Simulation summary

* ordered Sc0.6Ga0.4N in I4/mmm, #139, biaxially strained by -1.2% in the (001) plane: DFT (PBE) lattice parameter a 3.103 Å, lattice parameter c 22.36 Å, mass density 5.312 g/cm3, average nearest-neighbour interatomic distance 2.194 Å, minimum first-shell distance around Sc 2.194 Å, maximum first-shell bond length around scandium 2.318 Å
* In3BSb2P2 in Cmm2, #35, P = 3 GPa: DFT (PBEsol) lattice parameter a 7.992 Å, b 8.307 Å, lattice parameter c 5.813 Å, mass density 5.686 g/cm3, average nearest-neighbour interatomic distance 2.289 Å, B-site bond length averaged over the 4 nearest neighbours 2.156 Å